Simulation summary

monoclinic HfO2, Cu-on-Hf substitution, charge -1, spin 1, about C1 symmetry, nucleus: O with 1 Cu at 1.95 Å and 2 Hf at 2.05 to 2.06 Å, 1.95 Å from the atom with the most spin / DD-PBE0 on HSE06 geometries (remark: the ground state is unsure) / isotropic ¹⁷O hyperfine constant A_iso: -28.6 MHz / anisotropic ¹⁷O hyperfine coupling constant b (A∥ = a + 2b): -24.5 MHz / electric quadrupole interaction constant eQV_zz/h of O-17: -5.80 MHz / spin density integrated over the atom's Voronoi cell: 0.290 electrons
alpha-quartz SiO2 [P3221], Au-on-Si substitution, charge 0, spin 1/2, about C1 symmetry, nucleus: O with 2 Si at 1.61 to 1.63 Å, 2.46 Å from the atom with the most spin / r2SCAN on HSE06 geometries (remark: in a test radical the isotropic part was over 25% off the all-electron value) / isotropic ¹⁷O hyperfine constant A_iso: -3.04 MHz / anisotropic ¹⁷O hyperfine coupling constant b (A∥ = a + 2b): -7.75 MHz